Simulation summary

compound  space group  system  functional  remark  result
Ga-Zn-O in the amorphous phase (Ga:Zn at. ratio 1:1)  -  Zn atom (bonded to 4 O; 3.61 Å from the defect) at interstitial H (charge -1; as a hydroxyl; nearest metals Zn at 2.3 Å, Zn at 2.5 Å, Zn at 2.6 Å, Zn at 2.6 Å and Ga at 2.8 Å)  LAK on r2SCAN geometries  such values missed their lab check; a learned potential made the glass; metals trap two of the electrons  ⁶⁷Zn quadrupole coupling C_Q (eQV_zz/h) 20.5 MHz
In-Zn-O in the amorphous phase (In:Zn at. ratio 1:2)  -  O atom (bonded to 3 In and 1 Zn; to 4 In without the defect; 3.26 Å from the defect) at interstitial H (charge -1; as H on metal; nearest metals Zn at 1.6 Å, Zn at 1.9 Å, In at 2.2 Å, Zn at 3.0 Å and In at 3.4 Å)  HSE06 on r2SCAN geometries  such values missed their lab check; a learned potential made the glass; usually not the lowest form at this charge  C_Q (e²qQ/h) of ¹⁷O 2.40 MHz
bare anatase TiO2(101)  -  surface Ti atom (bonded to 5 O, and to O of the adsorbate; 0.8 Å below the adsorbate-free surface's top heavy atom) beside intact adsorbed CoCp(CO)2, coverage 0.86 per nm²  r2SCAN ΔSCF on r2SCAN+rVV10 geometries  its lab check passed, but had no case like this; less sure for a transition metal in a compound  initial-state contribution to the substrate-referenced titanium 2p3/2 binding-energy shift -0.27 eV
extra Fe atom in OSG (SiCOH) with a methyl group on every Si  -  q = +1, cell-to-cell mean  PBEsol on r2SCAN geometries  not checked against measurements; the glass is a bond-switching model  diffusion barrier for 10 Å of travel starting at the global-minimum site 0.90 eV
Ga-Zn-O in the amorphous phase (Ga:Zn at. ratio 1:2)  -  Zn atom (bonded to 4 O; 3.36 Å from the defect) (the lower in coupling of 2 such) at an O vacancy holding one H (charge +1; as H on metal; the missing O was bonded to 1 Ga and 3 Zn; nearest metals Ga at 1.7 Å, Zn at 2.2 Å, Zn at 2.3 Å, Zn at 2.6 Å and Zn at 3.4 Å)  HSE06 on r2SCAN geometries  such values missed their lab check; a learned potential made the glass  ⁶⁷Zn quadrupole coupling C_Q (eQV_zz/h) -14.7 MHz
fluorinated monoclinic HfO2(-111) surface at a F coverage of 18.3 nm⁻²  -  reaction Hf* + 4 F* + 3 HNMe2(g) → Hf vacancy + HfF(NMe2)3(g) + 3 HF(g) at a top Hf atom (originally bonded to 6 F; already out on the surface, 6.3 Å from its lattice site), 1.31 nm² supercell with the surface rebuilt  RPBE//r2SCAN+rVV10  r2SCAN+rVV10 missed its lab check on which materials etch; the last uptake includes an O atom's return to its site; the surface has many rebuilt forms, and lower ones may exist; the surface is metastable, as it has a lower form  overall reaction energy per atom removed 4.66 eV
SiH3N(CH3)2(ads) → N(CH3)2(ads) + SiH3(ads) on Si-terminated TiSi2(111) (C54 phase) precovered with 1.7×10¹⁴ C6H6 per cm²  -  cell cross-section 1.82 nm^2  rev-vdW-DF2  this method missed its lab check on clean surfaces' barriers; the barrier may be too high, as the path starts above the reactants' lowest state; the clean surface's cell may differ in width; the clean surface's value is doubtful  ΔETS relative to the clean surface (gas-phase reference for both) -0.02 eV
2H-AlN  -  Ca–Mg complex (CaAl–MgAl), charge -1, spin 1/2, about Cs symmetry, nucleus: N with 4 Al at 1.86 to 1.91 Å, 2.8 Å from the atom with the most spin, mean of 2 alike  DD-PBE0 on HSE06 geometries  -  a_iso(¹⁴N) 3.97 MHz; ¹⁴N anisotropic hyperfine constant b (A∥ = a + 2b) 2.77 MHz; ¹⁴N quadrupole coupling constant e²qQ/h 0.13 MHz; Voronoi spin population of the atom 0.047 electrons
hydroxylated rutile-SnO2(110) carrying 4.7 terminal OH nm⁻² and 4.7 bridging OH nm⁻²  -  reaction O-Ga(NMe2)2* + H2O → O-Ga(NMe2)(OH)* + HNMe2 (co-reactant's ligand exchange; following O-H* + Ga(NMe2)3 → O-Ga(NMe2)2* + HNMe2; the grafted Ga is bonded to one O and one OH of the surface), periodic surface cell, 1.29 nm²  r2SCAN+rVV10  a structure isn't fully relaxed; charge probably enters the slab's conduction band, so it's sensitive to the k-mesh and method; sensitive to the slab's thickness; the reference surface relaxed to a lower form; the starting surface has a lower form; the surface rearranged as it relaxed  zero-point energy correction to the activation energy from the adsorbed state -0.11 eV
NiCl adsorbed on Ni-terminated δ-Ni2Si(100) (axes b < a < c) precovered with 5.7 Cl per nm²  -  cell cross-section 1.05 nm^2  rev-vdW-DF2  an adsorbed state may be short-lived  shortest adsorbate-to-substrate Ni–Si bond distance 2.30 Å; shortest bond between an Ni atom of the adsorbate and an Ni atom of the surface 2.49 Å; shortest adsorbate-to-substrate Cl–Ni bond distance 2.33 Å; Ni–Cl bond length in the adsorbate 2.21 Å
ZnTe  F-43m  Ir replacing Zn (IrZn)  r2SCAN+rVV10 with HSE06 band edges  -  ZPL energy for hole capture by the -1 charge state 1.35 eV; relaxation energy for hole capture in charge state -1 0.30 eV; average phonon energy for hole capture in charge state -1 14 meV; lower limit of the Huang-Rhys parameter for hole capture at q = -1 22.3; classical hole capture barrier (q = -1) 0.91 eV; emission bandwidth at 300 K for hole capture by a center of charge -1 0.30 eV
wurtzite AlN (0001) slab model (space group P63mc, 7 cation layers, no substrate)  -  2×2 cell (33 Å²), OH⁻ on the +P face and H⁺ on the −P face, 3 each, 1 Lu-for-Al substitution(s) in the outermost cation layer at the +P surface  r2SCAN+rVV10  not checked against measurements; includes a lasting rearrangement of the host; sensitive to the arrangement of H; the k-mesh can miss a band edge; 4f levels left out  IE (positive polar face) 4.94 eV; ionization potential of the negatively polarized surface 3.30 eV; P+ surface electron affinity 2.42 eV; electron affinity χ of the negatively poled surface 0.79 eV; computed energy gap (counting any surface states) 2.52 eV